Relaxed structures from a DFT study of the aqueous oxidation of the Si-H bond of SiH(SiH3)2-H (a cluster model of silicon) by HO2⁻; no further explicit waters, multistep oxidation

They can include metastable forms and fragments. Learned potentials proposed many of the starting structures.

An intermediate (9 H, 2 O and 3 Si atoms, charge -1, singlet), relaxed in B3LYP-D4 in a continuum of water:
14
pbc="F F F"
Si 1.775 -0.346 -1.347
Si 0.246 0.532 0.225
Si -2.043 0.165 -0.154
H 0.161 1.819 -0.692
O 0.544 -1.035 1.219
O -0.177 -1.019 2.495
H 1.152 -0.254 -2.702
H 2.273 -1.748 -1.209
H 2.995 0.516 -1.406
H 0.621 1.349 1.432
H -2.303 0.123 -1.625
H -2.64 -1.084 0.408
H -2.879 1.292 0.364
H 0.275 -0.312 2.991
